First-principles data

SiH(NMe2)3 adsorbed on fluorinated bixbyite Y2O3(111), with 3.1 bridging F per nm², coverage 0.52 × 10¹⁴ cm⁻², molecular state by r²SCAN+rVV10 => length of the shortest adsorbate-to-surface N-Y bond 2.61 Å, length of the shortest adsorbate-to-surface H-Y bond 2.36 Å, length of the shortest adsorbate-to-surface Si-O bond 1.67 Å, largest Δd(Si-H) on adsorption 0.231 Å, largest Δd(Si-N) on adsorption 0.107 Å, largest Δd(C-N) on adsorption 0.019 Å